crystal; symmetry; theory; density [g/cm3]; energy above the lowest-energy combination of other phases [meV per atom]; E_coh [eV per atom]
ZnAlGeN3; Pna21; r2SCAN; 5.19; 4; 4.65